First-principles data

We ran RPBE on rescaled PBEsol geometries on an atomic P adsorbate on the (111)-oriented surface of copper [Fm-3m] (unreconstructed, with the A step (close-packed, with a square microfacet), on the vicinal (557) surface with terraces 12.4 Å wide, one P per 7.6 Å of step, with P in the terrace's middle, in an hcp hollow, bonded to 3 Cu of the terrace) (remark: not checked against measurements) and found that its energy relative to its best terrace site is 0.07 eV.